HSE06 ΔSCF on r²SCAN geometries predicts that a Zn atom (with a share of the trapped electrons; neighbours O at 1.96, 1.99 and 2.11 Å; nearest metal Ga at 2.46 Å; 3.58 Å from the defect) at interstitial H (charge -1; as a hydroxyl; nearest metals In at 2.6 Å, Zn at 2.6 Å, Ga at 2.7 Å, In at 2.7 Å and In at 2.7 Å) in amorphous InGaZnO$_4$ (a-InGaZnO$_4$) (remark: not checked against measurements; a learned potential made the glass; metals trap two of the electrons, and in HSE06 such forms are almost never as stable as charge +1; without the cell's charged background, about 0.2 eV higher per unit of positive charge) has a Zn 2p XPS binding energy shift vs. the mean over Zn atoms in the defect-free film of 0.07 eV.
r²SCAN ΔSCF predicts that a Zn atom (neighbours O at 2.04, 2.04, 2.07 and 2.08 Å; H at 1.68 Å; nearest metal Zn at 2.72 Å; 1.68 Å from the defect) at interstitial H (charge -1; as H on metal; nearest metals Zn at 1.7 Å, Zn at 1.7 Å, Zn at 2.6 Å, In at 3.0 Å and Zn at 3.1 Å) in amorphous In-Zn oxide (In:Zn = 1:3) (remark: not checked against measurements; a learned potential made the glass; usually not the lowest form at this charge; includes a lasting rearrangement of the glass; without the cell's charged background, about 0.2 eV higher per unit of positive charge) has a Zn 2p XPS binding energy shift vs. the mean over Zn atoms in the defect-free film of -0.25 eV.
HSE06 ΔSCF on r²SCAN geometries gives a Zn atom (neighbours O at 1.93, 2.03, 2.05 and 2.14 Å; H at 1.79 Å; nearest metal Zn at 2.88 Å; 1.79 Å from the defect) at interstitial H (charge -1; as H on metal; nearest metals Zn at 1.8 Å, In at 1.8 Å, Zn at 3.0 Å, Ga at 3.0 Å and In at 3.0 Å) in amorphous mixed oxide of indium, gallium and zinc in the atomic proportions 2:1:2 (remark: not checked against measurements; a learned potential made the glass; usually not the lowest form at this charge; includes a lasting rearrangement of the glass; without the cell's charged background, about 0.2 eV higher per unit of positive charge) a Zn 2p XPS binding energy shift vs. the mean over Zn atoms in the defect-free film of -0.08 eV.
r²SCAN ΔSCF gives a Zn atom (neighbours O at 1.94, 1.97 and 2.09 Å; H at 1.67 Å; nearest metal Zn at 2.63 Å; 1.67 Å from the defect) at an O vacancy holding one H (charge +1; as H on metal; the missing O was bonded to 1 In and 2 Zn; nearest metals Zn at 1.8 Å, Zn at 1.9 Å, In at 2.8 Å, Zn at 2.8 Å and Zn at 3.3 Å) in amorphous mixed oxide of indium, gallium and zinc in the atomic proportions 1:1:2 (remark: not checked against measurements; a learned potential made the glass; without the cell's charged background, about 0.2 eV higher per unit of positive charge) a Zn 2p XPS binding energy shift vs. the mean over Zn atoms in the defect-free film of 0.23 eV.
HSE06 ΔSCF on r²SCAN geometries predicts that a Zn atom (with a share of the trapped electrons; neighbours O at 1.95, 1.98 and 2.37 Å; nearest metal Zn at 2.41 Å; 2.38 Å from the defect) at interstitial H (charge -1; as a hydroxyl; nearest metals Zn at 2.4 Å, Zn at 2.4 Å, Zn at 2.6 Å, Zn at 2.6 Å and Zn at 2.7 Å) in amorphous Ga-Zn oxide (Ga:Zn = 1:5) (remark: not checked against measurements; a learned potential made the glass; metals trap two of the electrons, and in HSE06 such forms are almost never as stable as charge +1; includes a lasting rearrangement of the glass; without the cell's charged background, about 0.2 eV higher per unit of positive charge) has a Zn 2p XPS binding energy shift vs. the mean over Zn atoms in the defect-free film of -0.21 eV.
r²SCAN ΔSCF gives a Zn atom (neighbours O at 1.92, 1.93 and 2.05 Å; H at 1.64 Å; nearest metal In at 3.03 Å; 1.64 Å from the defect) at interstitial H (charge -1; as H on metal; nearest metals Zn at 1.6 Å, In at 1.9 Å, In at 3.0 Å, Zn at 3.3 Å and Zn at 3.3 Å) in amorphous mixed oxide of indium, gallium and zinc in the atomic proportions 2:2:1 (remark: not checked against measurements; a learned potential made the glass; usually not the lowest form at this charge; includes a lasting rearrangement of the glass; without the cell's charged background, about 0.2 eV higher per unit of positive charge) a Zn 2p XPS binding energy shift vs. the mean over Zn atoms in the defect-free film of -0.14 eV.
r²SCAN ΔSCF gives a Zn atom (neighbours O at 2.02, 2.04, 2.08, 2.13, 2.35 and 2.36 Å; nearest metal Zn at 2.71 Å; 2.47 Å from the defect) at interstitial H (charge +1; as a hydroxyl; nearest metals Zn at 2.4 Å, Zn at 2.4 Å, Zn at 2.5 Å, Zn at 2.7 Å and Zn at 2.8 Å) in amorphous mixed oxide of indium, gallium and zinc in the atomic proportions 1:1:4 (remark: not checked against measurements; a learned potential made the glass; without the cell's charged background, about 0.2 eV higher per unit of positive charge) a Zn 2p XPS binding energy shift vs. the mean over Zn atoms in the defect-free film of -0.34 eV.
LAK ΔSCF on r²SCAN geometries gives a Zn atom (neighbours O at 1.94, 1.97 and 2.00 Å; H at 1.63 Å; nearest metal Zn at 2.83 Å; 1.63 Å from the defect) at interstitial H (charge -1; as H on metal; nearest metals Zn at 1.6 Å, In at 2.1 Å, Zn at 2.6 Å, Zn at 2.7 Å and Zn at 3.1 Å) in amorphous mixed oxide of indium, gallium and zinc in the atomic proportions 3:1:2 (remark: not checked against measurements; a learned potential made the glass; usually not the lowest form at this charge; without the cell's charged background, about 0.2 eV higher per unit of positive charge) a Zn 2p XPS binding energy shift vs. the mean over Zn atoms in the defect-free film of -0.14 eV.
LAK ΔSCF on r²SCAN geometries gives a Zn atom (neighbours O at 1.97, 2.00, 2.04, 2.11 and 2.24 Å; nearest metal Ga at 2.86 Å) in amorphous ternary oxide containing gallium and zinc in a mole ratio of 1 to 1 (defect-free quenched configuration #2) (remark: not checked against measurements; a learned potential made the glass) a Zn 2p XPS binding energy shift vs. the mean over Zn atoms in the defect-free film of -0.54 eV.
HSE06 ΔSCF on r²SCAN geometries predicts that a nearest-neighbor Zn$_{\mathrm{Al}}$–C$_{\mathrm{Al}}$ pair in α-Al$_2$O$_3$ (R$\bar{3}$c) (charge 0, atom: Zn with 6 O at 1.91 to 2.19 Å, part of the defect) (remark: such values missed their lab check, which had only other elements) has a Zn 2p BE shift referenced to the zinc-on-aluminum defect with charge -1 of 0.80 eV.
LAK ΔSCF on r²SCAN geometries gives a Zn atom (neighbours O at 1.87, 1.94, 1.94 and 2.08 Å; nearest metal Zn at 2.68 Å) in amorphous ternary oxide containing indium and zinc in a mole ratio of 1 to 5 (defect-free quenched configuration #1) (remark: not checked against measurements; a learned potential made the glass) a Zn 2p XPS binding energy shift vs. the mean over Zn atoms in the defect-free film of -0.22 eV.
HSE06 ΔSCF on r²SCAN geometries gives a Zn atom (neighbours O at 1.94, 1.99 and 2.14 Å; H at 1.58 Å; nearest metal Zn at 2.77 Å; 1.58 Å from the defect) at an O vacancy holding one H (charge -1; as H on metal; the missing O was bonded to 2 In and 2 Zn; nearest metals Zn at 1.8 Å, In at 2.0 Å, Zn at 2.3 Å, In at 2.7 Å and In at 3.7 Å) in amorphous mixed oxide of indium, gallium and zinc in the atomic proportions 5:1:6 (remark: not checked against measurements; a learned potential made the glass; it may ionize in a larger cell; metals trap two of the electrons, and in HSE06 such forms are almost never as stable as charge +1; without the cell's charged background, about 0.2 eV higher per unit of positive charge) a Zn 2p XPS binding energy shift vs. the mean over Zn atoms in the defect-free film of 0.03 eV.
LAK ΔSCF on r²SCAN geometries gives a Zn atom (with a share of the trapped electrons; neighbours O at 1.96, 2.02 and 2.09 Å; nearest metal Zn at 2.55 Å; 1.59 Å from the defect) at an O vacancy (charge 0; the missing O was bonded to 1 Ga and 3 Zn; nearest metals Zn at 1.5 Å, Zn at 1.6 Å, Zn at 1.6 Å, Ga at 2.7 Å and In at 3.5 Å) in amorphous mixed oxide of indium, gallium and zinc in the atomic proportions 1:2:1 (remark: not checked against measurements; a learned potential made the glass) a Zn 2p XPS binding energy shift vs. the mean over Zn atoms in the defect-free film of -0.20 eV.